Calculated properties

| Compound | Theory | Remark | Nearest surface Sc distance from adsorbate Si [Å] | Nearest surface Sc distance from adsorbate H [Å] | Nearest surface Sc distance from adsorbate C [Å] | d_max(C-C) within the adsorbate [Å] | C–Si bond length in the adsorbate [Å] | Length of the longest Si-H bond within the adsorbed species [Å] |
|---|---|---|---|---|---|---|---|---|
| cyclo[C(CH3)(SiH3)CHCHCHCH] adsorbed on Sc/Si-terminated ScSi(010) (axes c < a < b) | rev-vdW-DF2 | the program warned about an electronic state | 2.73 | 1.99 | 2.62 | 1.56 | 1.97 | 1.71 |